{"compound": "thermal ALD of TiSi2 on Si-terminated C54-TiSi2(111) from TiCpCl3, then Si2Cl6, then H2", "system": "doses: 10 Pa for 2 s then 100 Pa for 10 s then 100 Pa for 10 s, with 5 s purges", "method": "a mean-field microkinetic model on rev-vdW-DF2 (worse than guessing on published processes)", "remark": "this model missed its lab check; the model has no sink for the precursor's carbon, so any that stays limits growth; saturation is unsure, as dense layers rebuild the surface; no growth of TiSi2, with solid TiCl3 favoured; that may be false, as this functional puts deposition too far uphill", "net Si GPC at 100 °C [atoms/nm²]": 0.00, "net Ti GPC at 100 °C [atoms/nm²]": 0.00}
{"compound": "thermal ALD of WSi2 on Si-terminated tetragonal WSi2(112) from WBr5, then Si3H8", "system": "doses: 10 Pa for 2 s then 100 Pa for 10 s, with 5 s purges", "method": "a mean-field microkinetic model on r2SCAN+rVV10//rev-vdW-DF2 (worse than guessing on published processes)", "remark": "this model missed its lab check; growth from the precursor alone may be false; some by-products' volatility is assumed; saturation is unsure, as dense layers rebuild the surface; no growth of WSi2; that may be false, as this functional puts deposition too far uphill", "net Si GPC at 100 °C [atoms/nm²]": 0.00, "net W GPC at 100 °C [atoms/nm²]": 0.00, "net Si GPC at 200 °C [atoms/nm²]": 0.00, "net W GPC at 200 °C [atoms/nm²]": 0.00}
{"compound": "thermal ALD, film: TaSi2, starting surface: TaSi2(10-12), Si-terminated, pulse sequence: TaF5, SiH3N(CH3)2", "system": "doses: 10 Pa for 2 s then 100 Pa for 10 s, with 5 s purges", "method": "a mean-field microkinetic model on r2SCAN+rVV10//rev-vdW-DF2 (worse than guessing on published processes)", "remark": "this model missed its lab check; some by-products' volatility is assumed; saturation is unsure, as dense layers rebuild the surface; self-limited growth, with solid C favoured; the amount may depend on the film's assumed reach", "net Si GPC at 300 °C [atoms/nm²]": 24, "net Ta GPC at 300 °C [atoms/nm²]": 12}
{"compound": "thermal ALD of TiSi on Si-terminated TiSi(210) (axes b < c < a) from TiBr4, then SiHCl3, then H2", "system": "doses: 10 Pa for 2 s then 100 Pa for 10 s then 100 Pa for 10 s, with 5 s purges", "method": "a mean-field microkinetic model on optB88-vdW//rev-vdW-DF2 (worse than guessing on published processes)", "remark": "this model missed its lab check; no growth of TiSi, with solid TiCl3 favoured; that may be false, as this functional puts deposition too far uphill; not yet steady", "net Si GPC at 100 °C [atoms/nm²]": -0.0098, "net Ti GPC at 100 °C [atoms/nm²]": 0.00}